K2ThCl6 (Pbcn) / r2SCAN+rVV10 / magnetic moment 0.00 μB per atom
Mg6SnS8 (Fm-3m) / DFT-HSE06 / magnetic moment 0.00 μB per atom
Pt2AlSi3 (P-4m2) / DFT-r2SCAN / theoretical density 8.66 g/cc / decomposition energy ΔEd (compound minus competing phases) -5 meV per atom / atomization energy per atom 5.47 eV/atom / N(EF) 0.18 per eV per atom
PmPt2B2C (P4/mmm) / DFT-r2SCAN / V/N 13.2 A^3/atom